Simulation summary

With r2SCAN+rVV10 on rev-vdW-DF2 geometries, we obtain for an ordered monolayer of the amine C8H19N (R-NH2 → RNH2*, R = octyl) on (0001) face of bare titanium (Γ = 4.49 molecules nm⁻², 1/cell) (remark: not checked against measurements; r2SCAN+rVV10's magnetism here may be an artefact; without spin, though the layer may be magnetic) a grafting energy per molecule from the vapour onto the ungrafted surface (favourable when negative) of -1.82 eV.

Calculations on an ordered monolayer of the sulfonic acid C18H38O3S (R-SO3H → RSO3* + H*, R = octadecyl, H* on a surface anion) on bare ZnO(10-10) in the wurtzite structure (Γ = 3.98 molecules nm⁻², 2/cell) with rev-vdW-DF2 (remark: not checked against measurements) yield a grafting energy per molecule from the vapour onto the ungrafted surface (favourable when negative) of -3.99 eV and a reaction energy per unit area relative to the uncoated surface and gas-phase molecules (negative = favorable) of -15.9 eV/nm².

Calculations on an ordered monolayer of the amine C6H7N (R-NH2 → RNH2*, R = phenyl) on bare Ta(110) (3.72 molecules per nm², 2 per cell) with r2SCAN+rVV10 on rev-vdW-DF2 geometries (remark: not checked against measurements; a ring has leant over, and binds through its carbons) yield a grafting energy per molecule from the vapour onto the ungrafted surface (favourable when negative) of -2.02 eV.

With r2SCAN+rVV10 on rev-vdW-DF2 geometries, we obtain for an ordered monolayer of the thiol C12H23F3S (R-SH → RS* + H*, R = 12,12,12-trifluorododecyl, H* on a surface anion) on bare (10-10) surface of GaN (Γ = 3.04 molecules nm⁻², 1/cell) (remark: not checked against measurements) a grafting energy per molecule from the vapour onto the ungrafted surface (favourable when negative) of -3.94 eV.

Calculations on an ordered monolayer of the carboxylic acid C12H25NO2 (R-COOH → RCOO* + ½ H2, R = 11-aminoundecyl) on (111) face of bare gold (Γ = 5.49 molecules nm⁻², 2/cell) with rev-vdW-DF2 (remark: not checked against measurements; without the herringbone reconstruction) yield a grafting energy per molecule from the vapour onto the ungrafted surface (favourable when negative) of -0.80 eV, a reaction energy per unit area relative to the uncoated surface and gas-phase molecules (negative = favorable) of -4.4 eV/nm² and a work function Φ of the uncoated substrate of 5.47 eV.

With optB88-vdW on rev-vdW-DF2 geometries, we obtain for an ordered monolayer of the carboxylic acid C8H8O2 (R-COOH → RCOO* + H*, R = benzyl, H* on a surface anion) on bare rutile TiO₂(110) (Γ = 3.49 molecules nm⁻², 2/cell) (remark: not checked against measurements; sensitive to the slab's thickness) a grafting energy per molecule from the vapour onto the ungrafted surface (favourable when negative) of -2.30 eV.

Calculations on an ordered monolayer of the carboxylic acid C12H24O2 (R-COOH → RCOO* + H*, R = undecyl, H* on a surface anion) on bare rutile SnO₂(110) (Γ = 2.33 molecules nm⁻², 1/cell) with BEEF-vdW on rev-vdW-DF2 geometries (remark: not checked against measurements; sensitive to the slab's thickness) yield a grafting energy per molecule from the vapour onto the ungrafted surface (favourable when negative) of -2.91 eV.

Calculations on an ordered monolayer of the carboxylic acid C13H23F3O2 (R-COOH → RCOO* + ½ H2, R = 12,12,12-trifluorododecyl) on (111) face of bare iridium (Γ = 4.49 molecules nm⁻², 2/cell) with rev-vdW-DF2 (remark: not checked against measurements; a thicker slab probably binds a little more strongly) yield a grafting energy per molecule from the vapour onto the ungrafted surface (favourable when negative) of -1.76 eV and a reaction energy per unit area relative to the uncoated surface and gas-phase molecules (negative = favorable) of -7.9 eV/nm².

Calculations on an ordered monolayer of the phosphonic acid C8H19O3P (R-PO(OH)2 → RPO3H* + ½ H2, R = octyl) on bare (110) surface of RuAl (Γ = 3.19 molecules nm⁻², 2/cell) with BEEF-vdW on rev-vdW-DF2 geometries (remark: not checked against measurements; r2SCAN+rVV10's magnetism here may be an artefact) yield a grafting energy per molecule from the vapour onto the ungrafted surface (favourable when negative) of -2.06 eV and a work function Φ of the uncoated substrate of 4.91 eV.

With BEEF-vdW on rev-vdW-DF2 geometries, we obtain for an ordered monolayer of the sulfonic acid C10H5F17O3S (R-SO3H → RSO3* + ½ H2, R = 1H,1H,2H,2H-perfluorodecyl) on bare Co(0001) (2.72 molecules per nm², 1 per cell) (remark: not checked against measurements) a grafting energy per molecule from the vapour onto the ungrafted surface (favourable when negative) of -1.86 eV and a work function Φ of the uncoated substrate of 5.14 eV.

With r2SCAN+rVV10 on rev-vdW-DF2 geometries, we obtain for an ordered monolayer of the phosphonic acid C6H2F5O3P (R-PO(OH)2 → RPO3H* + ½ H2, R = pentafluorophenyl) on bare Ag(111) (3.97 molecules per nm², 2 per cell) (remark: not checked against measurements) a grafting energy per molecule from the vapour onto the ungrafted surface (favourable when negative) of -1.85 eV and a work function Φ of the uncoated substrate of 4.55 eV.

Calculations on an ordered monolayer of the sulfonic acid C10H5F17O3S (R-SO3H → RSO3* + H*, R = 1H,1H,2H,2H-perfluorodecyl, H* on a surface anion) on bare (10-10) surface of AlN (Γ = 2.59 molecules nm⁻², 2/cell) with optB88-vdW on rev-vdW-DF2 geometries (remark: not checked against measurements) yield a grafting energy per molecule from the vapour onto the ungrafted surface (favourable when negative) of -6.17 eV.

Calculations on an ordered monolayer of the sulfonic acid C10H5F17O3S (R-SO3H → RSO3* + H*, R = 1H,1H,2H,2H-perfluorodecyl, H* on a surface anion) on bare α-Al₂O₃(1-102) slab (Γ = 2.74 molecules nm⁻², 2/cell) with BEEF-vdW on rev-vdW-DF2 geometries (remark: not checked against measurements) yield a grafting energy per molecule from the vapour onto the ungrafted surface (favourable when negative) of -3.75 eV.

Calculations on an ordered monolayer of the alkyne C6H10 (C-H* + R-C≡CH → C-CH=CHR*, R = butyl) on diamond(111), with one H on each top C atom (5.21 molecules per nm², 2 per cell) with r2SCAN+rVV10 on rev-vdW-DF2 geometries (remark: not checked against measurements) yield a grafting energy per molecule from the vapour onto the ungrafted surface (favourable when negative) of -1.58 eV.

Calculations on an ordered monolayer of the alcohol C10H5F17O (R-OH → RO* + ½ H2, R = 1H,1H,2H,2H-perfluorodecyl) on (0001) face of bare ruthenium (Γ = 3.17 molecules nm⁻², 2/cell) with optB88-vdW on rev-vdW-DF2 geometries (remark: not checked against measurements) yield a grafting energy per molecule from the vapour onto the ungrafted surface (favourable when negative) of -1.88 eV.

Calculations on an ordered monolayer of the amine C18H39N (R-NH2 → RNH2*, R = octadecyl) on (111) face of bare aluminum (Γ = 3.63 molecules nm⁻², 1/cell) with r2SCAN+rVV10 on rev-vdW-DF2 geometries (remark: not checked against measurements; a thicker slab binds a little more weakly) yield a grafting energy per molecule from the vapour onto the ungrafted surface (favourable when negative) of -2.17 eV.